At the G0W0@r²SCAN (with r²SCAN's spin-orbit coupling added) level, SnSc2Te4 in C2/m shows a calculated minimum direct band gap (G0W0+SOC) of 1.22 eV and a calculated offset of the smallest direct gap above the band gap in G0W0 with SOC of 0.63 eV. According to G0W0@r²SCAN (with r²SCAN's spin-orbit coupling added), Cd2Ge3O8 in P4332 has a calculated minimum direct band gap (G0W0+SOC) of 4.19 eV and a calculated offset of the smallest direct gap above the band gap in G0W0 with SOC of 0.03 eV. At the G0W0@r²SCAN (with r²SCAN's spin-orbit coupling added) level, scheelite-type ReRbO4 shows a calculated minimum direct band gap (G0W0+SOC) of 7.41 eV and a calculated offset of the smallest direct gap above the band gap in G0W0 with SOC of 0.00 eV. According to G0W0@r²SCAN (with r²SCAN's spin-orbit coupling added), Mg2SeS in P-4m2 has a calculated minimum direct band gap (G0W0+SOC) of 4.78 eV and a calculated offset of the smallest direct gap above the band gap in G0W0 with SOC of 0.00 eV. According to G0W0@r²SCAN (with r²SCAN's spin-orbit coupling added), Cd4Te2SeS in I-42m has a calculated minimum direct band gap (G0W0+SOC) of 1.40 eV and a calculated offset of the smallest direct gap above the band gap in G0W0 with SOC of 0.00 eV. At the G0W0@r²SCAN level, Si2BP in I-42d shows a calculated minimum direct band gap (G0W0+SOC) of 1.07 eV and a calculated offset of the smallest direct gap above the band gap in G0W0 with SOC of 0.00 eV. At the G0W0@r²SCAN (with r²SCAN's spin-orbit coupling added) level, GaLa2N3 in C2/c shows a calculated minimum direct band gap (G0W0+SOC) of 2.80 eV and a calculated offset of the smallest direct gap above the band gap in G0W0 with SOC of 0.19 eV. According to G0W0@r²SCAN (with r²SCAN's spin-orbit coupling added), defect chalcopyrite Ga2ZnS4 has a calculated minimum direct band gap (G0W0+SOC) of 3.90 eV and a calculated offset of the smallest direct gap above the band gap in G0W0 with SOC of 0.00 eV.